First-principles data

- Ga3PSb2 [#156], neutral V_P center, 24-site supercell: r2SCAN+rVV10 electronic density of states near the Fermi level (within about 0.4 eV) 0.251 states/eV per atom